[PET-OMAD-S (machine-learned potential)] tetragonal Cu2HgS4Ti (space group I-42m) (remark: without LO-TO splitting): highest Γ-point phonon frequency = 412 cm-1
[r²SCAN+D3(BJ)-ATM] BiGaO3 (space group Cm) (remark: without LO-TO splitting): highest Γ-point phonon frequency = 655 cm-1
[DFT-PBEsol] cubic NSr3Zn (space group Pm-3m) (remark: without LO-TO splitting): highest Γ-point phonon frequency = 204 cm-1
[DFT-HSE06] L1₂-ordered AgPt3, uniaxial strain ∥ [110]: -1% (remark: without LO-TO splitting): highest Γ-point phonon frequency = 207 cm-1
[PET-MAD-S 1.6 (machine-learned potential)] Ba3NF3 (space group P21/m) (remark: without LO-TO splitting): highest Γ-point phonon frequency = 360 cm-1
[DFT-HSE06] orthorhombic BCr, strained +2.25% in shear between [001] and [010] (remark: without LO-TO splitting): highest Γ-point phonon frequency = 848 cm-1
[DFT-HSE06] rhombohedral Al3PtTi2 (space group R-3m) (remark: without LO-TO splitting): highest Γ-point phonon frequency = 545 cm-1
[DFT-PBEsol] InGa5BAs7 (space group R3m), +1.5% uniaxial strain along [0001] (remark: without LO-TO splitting): highest Γ-point phonon frequency = 606 cm-1